Simulation summary

Calculations on triclinic Ag₂GaBSSe₃ in P1 (+2% equibiaxial strain in (001), other strain components zero) with DD-RSH-CAM yield a calculated direct gap E_g,dir of 2.320 eV.